DFT results

| Formula | Case | Theory | Ru-Ru bond length (min) [Å] | Maximum bond distance r_max(Ru–Ru) [Å] | Ru(surface)-N(adsorbate) bond distance [Å] | Ru(surface)-Hf(adsorbate) bond distance [Å] |
|---|---|---|---|---|---|---|
| pristine Ru(0001) | surface Ru atom (bonded to 9 Ru, and to N and Hf of the adsorbate; 0.2 Å above the adsorbate-free surface's top heavy atom; one of 2 alike) beside intact adsorbed Hf(NEt2)4, at a coverage of 0.63/nm² | r²SCAN+rVV10 | 2.64 | 2.89 | 2.27 | 2.84 |